Calculated properties

compound, symmetry, case, method, remark, result
cubic ScTaRh6, Fm-3m, -, r²SCAN, -, compression modulus 246 GPa
cubic NbMn4Ga, F-43m, -, r²SCAN, "metallic, and in good metals electrons carry most of the heat", Pugh's ductility index (B/G) 1.54; longitudinal elastic wave velocity (vl) 5.24 km/s; transverse sound velocity 3.09 km/s; mean sound speed 3.43 km/s; TD 429 K; theoretical minimum κL 1.1 W/(m·K)
triclinic nickel metavanadate, -, -, r2SCAN+U, -, Pugh's ductility index (B/G) 1.77; longitudinal elastic wave velocity (vl) 6.59 km/s; transverse sound velocity 3.74 km/s; mean sound speed 4.16 km/s; TD 560 K; theoretical minimum κL 1.6 W/(m·K)
Cs3NpO2Cl4, C2/c, -, r2SCAN+U, -, neptunium site moment 1.55 μB; oxygen site moment -0.08 μB
ZnBe2Te3, Cc, -, r2SCAN shifted to the HSE06 gap + SOC, -, RI (long-wavelength limit) 2.66; clamped-ion dielectric permittivity ε(∞) 7.07; optical constant n at 589 nm 2.85; double refraction at long wavelengths 0.017; optical birefringence at 589 nm 0.023; direct-transition absorption onset at α = 1 × 10⁴ cm⁻¹ 3.37 eV
Hf2ZrMn, Cmcm, -, r²SCAN, -, magnetic moment per atom 0.00 μB per atom
hexagonal HfCrGe, P-62m, -, r²SCAN, -, resistivity–mean free path product along the worst axis 72.8 ×10⁻¹⁶ Ω m²; charge-current spin polarization Pj 20 %
alpha-copper molybdate, P-1, -, r²SCAN, -, VB effective density of states at room temperature 4.8e+20 per cm³; energy offset ΔE to the next same-spin valence band 0.00 eV; energy separation between the spin-up and spin-down valence-band maxima 0.25 eV
tetragonal NbNi2B2, I4/mmm, -, r²SCAN, -, compression modulus 284 GPa
orthorhombic NbRuIrPt, Pmmm, Mössbauer signal from 99Ru nuclei, r²SCAN, -, "δIS (Ru, rel. to Ru metal) -0.18 mm/s; eQV_zz(Ru) -0.18 mm/s; EFG Vzz (Ru) -2.31 ×10²¹ V/m²; ruthenium electric field gradient (EFG) asymmetry parameter 0.83"
orthorhombic Au3Bi2Sb, Cmcm, -, r2SCAN+rVV10, -, 5d-projected electron count per Au site in the occupied bands 9.6; band center ε_5d − EF of occupied Au states -5.03 eV; 6s-projected electron count per Bi site in the occupied bands 1.9; band center ε_6s − EF of occupied Bi states -11.09 eV; 6p-projected electron count per Bi site in the occupied bands 3.2; band center ε_6p − EF of occupied Bi states -3.34 eV
RhPd6Zn5, Cmmm, -, r²SCAN, -, volume per atom 14.1 Å^3/atom
Cs3Ag2HgCl9, P-3m1, -, r2SCAN+rVV10, -, mean Bader basin volume V_Bader of Cs 35.6 Å^3; mean Bader basin volume V_Bader of Ag 15.9 Å^3; mean Bader basin volume V_Bader of Hg 18.6 Å^3; mean Bader basin volume V_Bader of Cl 28.2 Å^3
Cs3Ca2H7, Cmmm, -, r2SCAN+rVV10, -, hole DOS effective mass 1.1 m₀; VB effective density of states at room temperature 2.7e+19 per cm³; VB1–VB2 splitting 0.16 eV
Ca2ZrRh4As3, P-4m2, -, r²SCAN, -, formation enthalpy -0.94 eV/atom
tetragonal TiFeIr4Zn2, P4/mmm, -, r²SCAN, -, density of states at the Fermi level with spin-orbit coupling 0.20 per eV per atom; cohesive energy with SOC 5.22 eV/atom
orthorhombic LiMnCr2F8, Cmm2, -, HSE06, -, calculated band gap 2.86 eV
cubic Cs2LiAmAt6, Fm-3m, -, r2SCAN+rVV10, -, mean net atomic charge of Cs from Bader analysis 0.84 e; mean net atomic charge of Li from Bader analysis 0.90 e; mean net atomic charge of Am from Bader analysis 1.58 e; mean net atomic charge of At from Bader analysis -0.69 e
orthorhombic Ni5Pt6P, Immm, -, r²SCAN, -, magnetic moment per atom 0.48 μB per atom
monoclinic Sc2PdGe3, Cm, -, r²SCAN, -, plasma energy 3.48 eV; root-mean-square Fermi velocity 3.92 ×10⁵ m/s; ρ·λ 17.1 ×10⁻¹⁶ Ω m²; lowest Drude plasma frequency 3.21 eV; largest principal plasma frequency 3.75 eV; ρ0λ along the best axis 15.6 ×10⁻¹⁶ Ω m²
CuSe3O9, Cc, -, r²SCAN, -, net magnetization 0.058 T
BaSrCrO4, P21/m, -, r2SCAN+U, -, calculated band gap 2.06 eV
monoclinic K2CeU2S6, C2/m, -, r2SCAN+rVV10, -, magnetic moment per atom 0.55 μB per atom
orthorhombic CaAg2Zn, Cmcm, -, r²SCAN, -, resistivity–mean free path product along the worst axis 17.3 ×10⁻¹⁶ Ω m²